Simulation summary

V6Mo (space group R-3), (11-20) surface, 11.1 Å film by DFT-r2SCAN → theoretical energy gap 0.00 eV
Ta₄C₂SbAs (space group P6̄m2, no. 187), arsenic-site germanium, 1/4 substitution by r²SCAN+D3(BJ)-ATM+SOC → ΔE_sub 0.61 eV
MgCdSeTe (space group R3m, no. 160) by OFR2 → mh* (harmonic average over directions) 0.298 m0
RhAuCuZn (space group F4̄3m, no. 216), (110) surface plane, 10.6 Å slab by DFT-r2SCAN → electron work function 4.81 eV
Nb₂Se (space group C2/m, no. 12), (100) surface plane, 6.9 Å slab by r²SCAN+SOC (remark: doubtful) → density of states within about 0.2 eV of the Fermi energy 0.601 states/eV per atom
MgLaCu₂ (space group P6₃/mmc, no. 194), (101̄0) surface plane, 4.0 Å slab by HSE03 → electron work function 2.86 eV
gahnite (zinc aluminate), zinc-site arsenic, 1/4 substitution by CAM-B3LYP → theoretical widest DOS gap near the Fermi level EF 4.962 eV, theoretical highest occupied to lowest unoccupied eigenvalue gap 4.962 eV, net spin magnetisation per cell 1 μB, maximum local spin moment 0.435 μB
MgCdSe₂ (space group Cm, no. 8), cadmium-site silver (site 2 of 2), 1/8 substitution by MS0 → net spin magnetisation per cell 0.999 μB, maximum local spin moment 0.186 μB
FeCo₄Pt₅ (space group Pmmm, no. 47), (110) surface plane, 6.5 Å slab by DFT-r2SCAN → electron work function 5.00 eV
Cu₂CdSiS₂Se₂ (space group Fmm2, no. 42) by MACE-MPA-0 (machine-learned potential) → frequency of the lowest Γ-point optical mode (negative values denote imaginary frequencies) 47.33 cm^-1
Mn2Fe3Pt2Ni3 (space group P4mm) by DFT-r2SCAN (remark: not the ground state) → cell length a 2.731 Å, cell length c 17.24 Å
RbK₂H₂F (space group I4/mmm, no. 139), (001) surface plane, 8.4 Å slab by DFT-r2SCAN → ionisation energy 4.20 eV
HfTiMoNi (space group F-43m), neutral Hf vacancy, 32-atom cell, from the pure elements by r²SCAN+rVV10 → formation energy 4.03 eV
Rb₂PtH₆ (space group Fm3̄m, no. 225) by DFT-HSE06 → volume per atom 17.4 A^3/atom
Ba₂La₂SiGe₃ (space group Cm, no. 8) by DFT-r2SCAN → volume per atom 30.0 A^3/atom
ScNbAs (space group P4/nmm), Zr substituting for Sc, 1 in 8 by optB88-vdW → density of states within about 0.4 eV of the Fermi energy 0.597 states/eV per atom